DFT results

DD-r²SCAN run on ordered Hf₀.₅Zr₀.₅O₂ [Pc], O vacancy adjacent to Y on the Zr site, at an O site coordinated by 1 Hf and 2 Zr (mean distance 2.11 Å), magnetic moment 0 μB in charge state -1 and 1 μB in charge state -2, metastable configuration in charge state -1 (remark: one charge is never the lowest (negative U); the pair isn't bound at some charges; the host also self-traps holes; such values missed their lab check) finished: E_em^vert (h⁺ capture, initial q = -2) = 4.78 eV
HISS run on monoclinic HfO2 [P21/c], W on Hf's site next to a vacancy of Hf, net spin 0 μB at charge -2 and 1 μB at charge -3 (remark: the host also self-traps holes; such values missed their lab check) finished: E_em^vert (h⁺ capture, initial q = -3) = 3.29 eV, E_opt (vertical), hole photoionization to the valence band from charge -2 = 5.39 eV